First-principles data

DD-RSH-CAM with spin-orbit coupling run on sodium strontium antimonide (NaSrSb) (No. 189) finished: calculated electronic band gap = 1.60 eV